Calculations on the (11-20) face of hcp elemental silver [P6_3/mmc, hexagonal] (5.9-Å-thick slab) with PET-OMat-S (machine-learned potential) yield a γ_surf of 0.83 J/m2. In the lab, Ag (Fm-3m) shows a mean surface energy of 1.14 J/m².
Calculations on GaIn3Se2Te2 [Cm, monoclinic] with PBE+D3(BJ) (remark: doubtful: the gap is so narrow that the bands may be inverted) yield an electron band mass of 0.08 m₀.
With r²SCAN, we obtain for the (100) surface of Na3BiO4 [I-42m] (5.2 Å film) a γ_surf of 0.74 J/m2.
With LDA, we obtain for vanadium incorporated on the tungsten sublattice in a sheet of tungsten disulphide (25% V doping) a calculated largest spacing between adjacent energy levels near the Fermi level of 1.449 eV and a calculated ε(lowest unoccupied) − ε(highest occupied) of 0.000 eV.